First-principles data

Crystal; Symmetry; Functional; Average bond length from Ge to its 5 closest atoms [Å]
orthorhombic PbGeSn2Se3Te; Amm2; r2SCAN+rVV10; 2.844
orthorhombic V2Co4Si3Ge; Amm2; r2SCAN; 2.285